Calculated properties

LAK ΔSCF on r²SCAN geometries gives a Ga atom (with a share of the trapped electrons; neighbours O at 1.86, 1.88 and 1.97 Å; nearest metal In at 2.59 Å; 2.98 Å from the defect) at an O vacancy holding one H (charge -1; as H on metal; the missing O was bonded to 2 In and 1 Ga; nearest metals In at 2.0 Å, In at 2.3 Å, Ga at 2.4 Å, Ga at 3.0 Å and Zn at 3.5 Å) in amorphous indium gallium zinc oxide with an atomic ratio of In:Ga:Zn = 3:1:2 (remark: not checked against measurements; a learned potential made the glass; metals trap two of the electrons, and in HSE06 such forms are almost never as stable as charge +1; without the cell's charged background, about 0.2 eV higher per unit of positive charge) a Ga 2p binding energy relative to the average for gallium in the defect-free film of -0.40 eV. r²SCAN-D4/SMD//B3LYP-D4 gives the aqueous cleavage of the Ge-O bond of GeCl(OH)2-OGeH3 (a cluster model of GeO2) by OH⁻ (3 further explicit waters, etchant at 1 mol/L, associative path) (remark: this method missed its lab check) a free energy of the product complex with respect to the isolated reactants at 25 °C of -42.2 kJ mol⁻¹. DFT (r2SCAN) gives the undissociated 60° dislocation in gallium arsenide (GaAs) (space group F-43m, no. 216) (Burgers vector 1/2⟨110⟩, line along ⟨110⟩, glide plane (111), core structure: glide set, with a 5/7 ring and a single period, dipole array with cores 20 Å apart) (remark: not checked against measurements) a smallest bond angle in the gallium-core dislocation structure of 93 deg, an upper limit of the bond-angle range at the Ga core of 143 deg, a minimum Voronoi atomic volume deviation from the bulk value in the Ga dislocation core of -6.6 % and a maximum change in atomic Voronoi volume relative to bulk at the Ga core of 16.6 %. RPBE + harmonic transition-state theory on rescaled rev-vdW-DF2 geometries and vibrations gives near-surface diffusion of O deeper into Ni/Si-terminated NiSi(111) (axes b < a < c, 1.3 O atoms/nm², from its most stable site on the surface to that up to 2.15 Å deep) (remark: not checked against measurements; rough, as the saddle is mainly a motion of other atoms; the saddle leads to a state with a displaced host atom) a log₁₀(k/s⁻¹) at 200 °C of -25.5, a log₁₀(k/s⁻¹) at 300 °C of -18.8 and a log₁₀(k/s⁻¹) at 400 °C of -14.1. ωB97X-D3(BJ) gives the transition structure for formation of Al(CH3)Cl2 and SiCl3CH3 via gas-phase ligand exchange of Al(CH3)2Cl with SiCl4 (on the singlet potential energy surface) a Si-C distance (forming bond) of 2.32 Å and a MBO(Si···C) for the bond being formed of 0.54. LAK on r²SCAN geometries predicts that the O atom (of those within 4 Å) whose 1s level changes most at interstitial H (charge -1) in In2O3 in the amorphous phase (remark: such values missed their lab check; a learned potential made the glass; some sites include a lasting rearrangement of the glass; most sites probably have a lower form) has a ¹⁷O NMR quadrupolar coupling magnitude abs(C_Q), averaged over 16 sites of 2.99 MHz, a smallest absolute ¹⁷O quadrupole coupling constant C_Q among 16 sites of 1.51 MHz, a maximum magnitude of the ¹⁷O quadrupolar coupling constant C_Q over 16 sites of 4.36 MHz, a site-to-site variation in the absolute ¹⁷O quadrupole coupling constant C_Q (1σ, 16 sites) of 1.00 MHz, a size of the quadrupole coupling C_Q of ¹⁷O (mean over the 6 sites where it's bonded to 3 In) of 4.05 MHz and a size of the quadrupole coupling C_Q of ¹⁷O (mean over the 10 sites where it's bonded to 4 In) of 2.35 MHz. r²SCAN+rVV10//rev-vdW-DF2 predicts that the reaction HCOOH* → HCOO* + H* on Mo(111) (remark: not checked against measurements) has a reaction energy E_rxn, non-interacting separate adsorbates of -1.19 eV. hybrid DFT (HSE06) predicts that the point defect Ag_Si in zinc blende Ge0.5Si0.5 (remark: less sure for a partly filled d or f shell) has a (+1/0) donor level above the valence band of 0.24 eV, a (+1/0) donor level below the conduction band of 0.85 eV, a (0/-1) acceptor level above the valence band of 0.61 eV and a (0/-1) acceptor level below the conduction band of 0.48 eV.